DFT results

According to r2SCAN+rVV10, Cd3In2Te6 in C2 has a DOS-weighted average of E − E_VBM over occupied Te 5s states of -10.77 eV, a n(Te 5p) per atom summed over filled states of 4.7 and a DOS-weighted average of E − E_VBM over occupied Te 5p states of -2.08 eV.

According to r²SCAN, CuVS2 in R3m has an average Bader volume of Cu of 12.9 Å3, an average Bader volume of V of 9.8 Å3 and an average Bader volume of S of 19.4 Å3.

According to r²SCAN, Ca5Sn3H in I4/mcm has an atomic volume of 27.7 A^3/atom.

At the r²SCAN level, RhSnAs in P2_1/c shows a CIE L* of 74, a CIE 1976 a* coordinate of -2, a b* of -5 and a CIELAB chroma of 5.

At the r²SCAN level, TiCrSb in Pnma (remark: metallic, and in good metals electrons carry most of the heat) shows a Pugh ratio (K/G) of 2.04, a longitudinal elastic wave velocity (vl) of 4.81 km s⁻¹, a transverse acoustic velocity of 2.62 km s⁻¹, a Debye sound velocity vD of 2.92 km s⁻¹, a Debye temperature θD of 330 K and a minimum lattice contribution to the thermal conductivity of 0.80 W/mK.

According to r²SCAN, Zr2NbIr in P4/mmm has a DOS at the Fermi level (SOC included) of 1.16 per eV per atom and an atomisation energy per atom including spin-orbit effects of 6.43 eV atom⁻¹.

According to r²SCAN, Li2HfSe3 in C2/m has an E_form of -1.53 eV atom⁻¹.

According to r2SCAN+rVV10 shifted to the HSE06 gap, CsYMgS3 in Cmcm has a direct-transition absorption onset at α = 1 × 10⁴ cm⁻¹ of 3.97 eV, a calculated E_onset − Eg of 0.09 eV, a direct-transition absorption onset at α = 10 × 10⁴ cm⁻¹ of 4.32 eV, a direct optical absorption coefficient α at λ = 589 nm of 0.00 per μm and an ideal PCE at 0.5 μm absorber thickness (direct transitions only) of 0.0 %.

At the r²SCAN level, Zr5MnFe4 in P4/mmm shows an elastic modulus c11 of 215 GPa, an elastic modulus c12 of 57.5 GPa, an elastic modulus c13 of 72.2 GPa, an elastic modulus c33 of 158 GPa, an elastic modulus c44 of 37.3 GPa and an elastic modulus c66 of 35.6 GPa.

According to r2SCAN shifted to the HSE06 gap, K2Ni3Se4 in Fddd has a calculated E_onset − Eg of 0.44 eV, a direct-transition absorption onset at α = 10 × 10⁴ cm⁻¹ of 2.49 eV, a direct optical absorption coefficient α at λ = 589 nm of 0.97 per μm and an ideal PCE at 0.5 μm absorber thickness (direct transitions only) of 16.7 %.

According to r²SCAN, Sc6InGa5 in Immm has an elastic modulus c11 of 152 GPa, an elastic modulus c12 of 76.1 GPa, an elastic modulus c13 of 15.0 GPa, an elastic modulus c22 of 91.2 GPa, an elastic modulus c23 of 74.7 GPa and an elastic modulus c33 of 154 GPa.

According to r²SCAN, YCu6O8Br in Fm-3m has an O quadrupolar coupling magnitude of 7.63 MHz and a maximum oxygen nuclear quadrupole resonance (NQR) frequency of 2.26 MHz.